First-principles data

formula  case  functional  transition-state Bader charge of the reacting Ti atom [e]  transition-state Bader charge of the reacting N atom [e]  transition-state Bader charge of the reacting C atom [e]  transition-state Bader charge of the reacting H atom [e]
clean TiN(100) surface  reaction PhNMe2 → C8H10N* + H* (by C-H scission, with the H going to the surface's N; PhNMe2 = N,N-dimethylaniline), 1.16 nm² supercell  r²SCAN+rVV10  1.85  -1.74  0.03  0.32